## Cu2Co5Ni (#123)
LDA results
magnetization M: 1.0 μB/atom